Computed values

## hexagonal Al2Au2Sn in P63/mmc
r2SCAN meta-GGA results
bulk modulus: 104 GPa